## bare Ru(0001) versus amorphous Si3N4 with 4.3 F and 4.3 NH per nm², initial uptake of RuO4 with no inhibitor, p_precursor = 10 Pa
transition-state theory on r²SCAN+rVV10 (no better than guessing on published processes) results
remark: this method missed its lab check on sticking probabilities; first steps on ideal surfaces, not a film's selectivity; one patch of a glass that a learned potential made; the slab has a lower form; this approach missed its lab check on selectivity; uptake on Ru(0001) may be too high; uptake on fluorinated Si3N4 may be too high
log10 of the uptake rate on Ru(0001) over that on fluorinated Si3N4 (150 °C): 10.7
log10 of the uptake rate on Ru(0001) over that on fluorinated Si3N4 (250 °C): 9.5
log10 of the uptake rate on Ru(0001) over that on fluorinated Si3N4 (350 °C): 8.6